First-principles data

Calculations on rhombohedral NaNdS₂ [R3̄m, #166] with DFT (r2SCAN) yield a shear modulus of 29.1 GPa, a Young's modulus of 71.6 GPa, a Poisson ratio of 0.23, a density of 3.93 g/cm³, a hydrostatic bulk modulus of 43.0 GPa and a universal anisotropy index of 0.42.

With DFT (r2SCAN), we obtain for orthorhombic Sc₆Ru₅ [Immm, #71] a shear modulus of 37.1 GPa, a Young's modulus of 101 GPa, a Poisson ratio of 0.36, a density of 6.62 g/cm³, a hydrostatic bulk modulus of 122 GPa and a universal anisotropy index of 2.3.

With r²SCAN+U+rVV10, we obtain for CoMn2O6 [C2/m] a shear modulus of 49.5 GPa, a Young's modulus of 123 GPa, a Poisson ratio of 0.24, a density of 4.75 g/cm³, a hydrostatic bulk modulus of 46.0 GPa and a universal anisotropy index of 12.

Calculations on Y4MgAl2 [R-3m] with DFT (r2SCAN) yield a shear modulus of 30.0 GPa, a Young's modulus of 75.3 GPa, a Poisson ratio of 0.25, a density of 3.81 g/cm³, a hydrostatic bulk modulus of 50.9 GPa and a universal anisotropy index of 0.27.

With DFT (r2SCAN), we obtain for tetragonal cesium hydrogen difluoride a shear modulus of 7.6 GPa, a Young's modulus of 20.5 GPa, a Poisson ratio of 0.35, a density of 3.91 g/cm³, a hydrostatic bulk modulus of 22.9 GPa and a universal anisotropy index of 0.91. When it is measured, the density is 3.86 g/cm³ (tetragonal, 298 K).

With DFT (r2SCAN), we obtain for monoclinic CuGa [C2/m, #12] a shear modulus of 56.7 GPa, a Young's modulus of 146 GPa, a Poisson ratio of 0.29, a density of 7.96 g/cm³, a hydrostatic bulk modulus of 114 GPa and a universal anisotropy index of 0.20.

Calculations on cubic EuTl₃ [Pm3̄m, #221] with DFT (r2SCAN) yield a shear modulus of 16.5 GPa, a Young's modulus of 43.3 GPa, a Poisson ratio of 0.31, a density of 11.1 g/cm³, a hydrostatic bulk modulus of 37.7 GPa and a universal anisotropy index of 0.41.

Calculations on CuAu-ordered Ga₀.₅Al₀.₅As with DFT (r2SCAN) yield a shear modulus of 46.2 GPa, a Young's modulus of 115 GPa, a Poisson ratio of 0.24, a density of 4.48 g/cm³, a hydrostatic bulk modulus of 74.2 GPa and a universal anisotropy index of 0.47.